{"compound": "La3EuZr4O14", "space_group": "R-3m", "method": "HSE06", "computed E_g^dir [eV]": 3.06}
{"compound": "Ba4PtTi2O10", "space_group": "Cmce, No. 64", "method": "r2SCAN", "incompressibility [GPa]": 102}